Simulation summary

Q: What does harmonic transition-state theory on r²SCAN+rVV10//rev-vdW-DF2 give for the dissociation of adsorbed CH3OH into adsorbed CH3O and H on PF3-precovered Rh(111) (3.0 PF3 per nm²) (1.01 nm² cell) (remark: the same calculation in rev-vdW-DF2 missed its lab check on clean surfaces' barriers; the slab's lower magnetic state isn't used)?
A: The log10(k1/s⁻¹), forward step, T = 200 °C is 5.1, the log10(k1/s⁻¹), forward step, T = 300 °C is 6.5, the log10(k1/s⁻¹), forward step, T = 400 °C is 7.5 and the log₁₀(k_−1/s⁻¹), reverse step, per site with θ = 1 for each reacting adsorbate, T = 300 °C is 4.3.

Q: What does harmonic transition-state theory on RPBE//rev-vdW-DF2 give for the dissociation of adsorbed HCOOH into adsorbed CHOH and O on CO-precovered Ir(111) (3.9 CO per nm²) (1.03 nm² cell) (remark: the reactant is unbound in this method, so this means little)?
A: The log10(k1/s⁻¹), forward step, T = 200 °C is -1.0, the log10(k1/s⁻¹), forward step, T = 300 °C is 1.3 and the log10(k1/s⁻¹), forward step, T = 400 °C is 2.9.

Q: What does harmonic transition-state theory on RPBE//rev-vdW-DF2 give for the surface reaction HCHO(ads) → CH2(ads) + O(ads) on Ru(0001) precovered with 1.9 ethylcyclopentadienyl groups per nm² (1.59 nm² cell)?
A: The log10(k1/s⁻¹), forward step, T = 200 °C is 2.1, the log10(k1/s⁻¹), forward step, T = 300 °C is 4.1 and the log10(k1/s⁻¹), forward step, T = 400 °C is 5.5.

Task: estimate the harmonic transition-state theory on optB88-vdW//rev-vdW-DF2 result for the reaction P(CH3)2* → PCH3* + CH3* on Al/Cu-terminated η2-CuAl(001) (axes b < c < a) (remark: the same calculation in rev-vdW-DF2 missed its lab check on barriers).
Answer: log10(k1/s⁻¹), forward step, T = 200 °C -5.8, log10(k1/s⁻¹), forward step, T = 300 °C -2.5, log10(k1/s⁻¹), forward step, T = 400 °C -0.1 and log₁₀(k_−1/s⁻¹), reverse step, per site with θ = 1 for each reacting adsorbate, T = 300 °C -5.6

Task: estimate the harmonic transition-state theory on r²SCAN+rVV10//rev-vdW-DF2 result for the reaction SiHCl3* → SiHCl2* + Cl* on Si-terminated MnP-type RhSi(011) (axes b < a < c) precovered with 3.8 CH2CHCH2 per nm² (1.58 nm² cell) (remark: the same calculation in rev-vdW-DF2 missed its lab check on clean surfaces' barriers; the layer has a lower arrangement that the search missed; the layer rearranges into a higher form than its reference, and a lower one may exist; the saddle is mainly another motion than the bond's breaking; may be too fast, as any rise to the separated fragments isn't counted; further bonds break past the saddle).
Answer: log10(k1/s⁻¹), forward step, T = 200 °C 6.2, log10(k1/s⁻¹), forward step, T = 300 °C 7.2 and log10(k1/s⁻¹), forward step, T = 400 °C 7.9

Task: estimate the harmonic transition-state theory on rev-vdW-DF2 result for the reaction MoO(PhEt)* → Mo(PhEt)* + O* on Mo(321) precovered with 13.2 O per nm² (1.67 nm² cell, PhEt: ethylbenzene) (remark: this method missed its lab check on clean surfaces' barriers; the layer has a lower arrangement that the search missed; the barrier may be too high, as the path starts above the reactants' lowest state; may be too fast, as any rise to the separated fragments isn't counted).
Answer: log10(k1/s⁻¹), forward step, T = 200 °C -6.7, log10(k1/s⁻¹), forward step, T = 300 °C -3.2 and log10(k1/s⁻¹), forward step, T = 400 °C -0.8

Task: estimate the harmonic transition-state theory on RPBE//rev-vdW-DF2 result for the splitting of SiCl2CH3* into CH3* and SiCl2* on the (010) face of NiSi terminated by nickel and silicon (b the shortest axis, c the longest).
Answer: log10(k1/s⁻¹), forward step, T = 200 °C 1.5, log10(k1/s⁻¹), forward step, T = 300 °C 3.4, log10(k1/s⁻¹), forward step, T = 400 °C 4.8 and log₁₀(k_−1/s⁻¹), reverse step, per site with θ = 1 for each reacting adsorbate, T = 300 °C -0.4

Task: estimate the harmonic transition-state theory on r²SCAN+rVV10//rev-vdW-DF2 result for the reaction Al(C2H5)3F* → Al(C2H5)2F* + C2H5* on Al-terminated D023-ZrAl3(110) (remark: the same calculation in rev-vdW-DF2 missed its lab check on barriers).
Answer: log10(k1/s⁻¹), forward step, T = 200 °C 6.6, log10(k1/s⁻¹), forward step, T = 300 °C 7.8, log10(k1/s⁻¹), forward step, T = 400 °C 8.7 and log₁₀(k_−1/s⁻¹), reverse step, per site with θ = 1 for each reacting adsorbate, T = 300 °C 3.8

Task: estimate the harmonic transition-state theory on RPBE//rev-vdW-DF2 result for NH2(a) → NH(a) + H(a) on Ti5Si3(0001)-Si/Ti (remark: the program warned about an electronic state).
Answer: log10(k1/s⁻¹), forward step, T = 200 °C 9.0, log10(k1/s⁻¹), forward step, T = 300 °C 9.6, log10(k1/s⁻¹), forward step, T = 400 °C 10.1 and log₁₀(k_−1/s⁻¹), reverse step, per site with θ = 1 for each reacting adsorbate, T = 300 °C -5.4

Q: What does harmonic transition-state theory on optB88-vdW//rev-vdW-DF2 give for the reaction AlH(N(CH3)2)2* → AlH(N(CH3)2)* + N(CH3)2* on Al-terminated Ni2Al3(10-11) (remark: the same calculation in rev-vdW-DF2 missed its lab check on barriers)?
A: The log10(k1/s⁻¹), forward step, T = 200 °C is 5.5, the log10(k1/s⁻¹), forward step, T = 300 °C is 6.9, the log10(k1/s⁻¹), forward step, T = 400 °C is 7.9, the log₁₀(k_−1/s⁻¹), reverse step, per site with θ = 1 for each reacting adsorbate, T = 300 °C is 8.0 and the log10 of the reactive sticking coefficient at 300 °C is 0.0.

Task: estimate the harmonic transition-state theory on rev-vdW-DF2 result for Si3H8(ads) → SiH3SiH2(ads) + SiH3(ads) on the Si-terminated (10-12) surface of TaSi2 at a N(CH3)2 precoverage of 3.9 nm⁻² (1.53 nm² cell) (remark: this method missed its lab check on clean surfaces' barriers; an adsorbed state may be short-lived; it may split as it lands; the surface itself rearranges; the layer rearranges into a higher form than its reference, and a lower one may exist; only an estimate, as no saddle converged).
Answer: log10(k1/s⁻¹), forward step, T = 200 °C -0.6, log10(k1/s⁻¹), forward step, T = 300 °C 1.1 and log10(k1/s⁻¹), forward step, T = 400 °C 2.4

Task: estimate the harmonic transition-state theory on optB88-vdW//rev-vdW-DF2 result for dissociation of adsorbed Al(CH3O) into adsorbed Al and adsorbed CH3O on Al-terminated Al3Ta(110) (remark: the same calculation in rev-vdW-DF2 missed its lab check on barriers).
Answer: log10(k1/s⁻¹), forward step, T = 200 °C 10.6, log10(k1/s⁻¹), forward step, T = 300 °C 11.0, log10(k1/s⁻¹), forward step, T = 400 °C 11.4 and log₁₀(k_−1/s⁻¹), reverse step, per site with θ = 1 for each reacting adsorbate, T = 300 °C 7.9

Q: What does harmonic transition-state theory on optB88-vdW//rev-vdW-DF2 give for the surface reaction AlH3I* → AlH3* + I* over θ-CuAl2(101) (Al/Cu termination) (remark: the same calculation in rev-vdW-DF2 missed its lab check on barriers)?
A: The log10(k1/s⁻¹), forward step, T = 200 °C is 10.6, the log10(k1/s⁻¹), forward step, T = 300 °C is 10.9, the log10(k1/s⁻¹), forward step, T = 400 °C is 11.1 and the log₁₀(k_−1/s⁻¹), reverse step, per site with θ = 1 for each reacting adsorbate, T = 300 °C is 8.4.

Q: What does harmonic transition-state theory on r²SCAN+rVV10//rev-vdW-DF2 give for hydrogen loss from adsorbed SiH2I2 (SiH2I2* → SiHI2* + H*) on the Si/Ti-terminated C54-TiSi2(131) slab with bulk axes a < b < c (remark: the same calculation in rev-vdW-DF2 missed its lab check on barriers; an adsorbate has partly split; it probably has a faster way to split)?
A: The log10(k1/s⁻¹), forward step, T = 200 °C is 10.1, the log10(k1/s⁻¹), forward step, T = 300 °C is 10.6 and the log10(k1/s⁻¹), forward step, T = 400 °C is 11.1.

Q: What does harmonic transition-state theory on RPBE//rev-vdW-DF2 give for the reaction Ni(tmeda)Cl2* + AlH(CH3)2* → Ni(tmeda)Cl* + AlH(CH3)2Cl* on Al-terminated NiAl(100) (tmeda: tetramethylethylenediamine) (remark: the barrier may be far too high, as the path may not begin at the reactant's lowest pose; only an estimate, as no saddle converged)?
A: The 200 °C forward rate constant per site at unit coverages, log10(k/s⁻¹) is 7.2, the 300 °C forward rate constant per site at unit coverages, log10(k/s⁻¹) is 8.1 and the 400 °C forward rate constant per site at unit coverages, log10(k/s⁻¹) is 8.7.

Task: estimate the harmonic transition-state theory on rev-vdW-DF2 result for the reaction AlCl3* → AlCl2* + Cl* on Al-terminated RuAl(100) precovered with 1.9 dmbd per nm² (1.61 nm² cell, dmbd: 2,3-dimethylbutadiene) (remark: this method missed its lab check on clean surfaces' barriers; the saddle has no imaginary mode on a rigid slab; the layer rearranges into a higher form than its reference, and a lower one may exist; may be too fast, as any rise to the separated fragments isn't counted).
Answer: log10(k1/s⁻¹), forward step, T = 200 °C 1.7, log10(k1/s⁻¹), forward step, T = 300 °C 3.6, log10(k1/s⁻¹), forward step, T = 400 °C 5.0 and log10 of the unblocked reaction probability per gas-surface encounter at 300 °C (no blocking by the layer) 0.0